First-principles data

| formula | symmetry | system | theory | remark | DOS near EF (about ±0.4 eV) [states/eV per atom] |
|---|---|---|---|---|---|
| Mo3S4TaTe4 | Pm | neutral V_Te defect (site 2 of 4), 24-atom cell | HSE06 | - | 0.077 |
| InGa2 intermetallic | Fd-3m | Pb_In defect, 1 in 8 | HSE06 | doubtful | 0.440 |
| RuCo5Al6 intermetallic | C2/m | Ni_Co defect (site 1 of 3), 1 in 15 | BEEF-vdW | - | 0.354 |
| barium gallium bismuth antimonide (Ba6GaBiSb) | P-6 | - | LDA | - | 0.966 |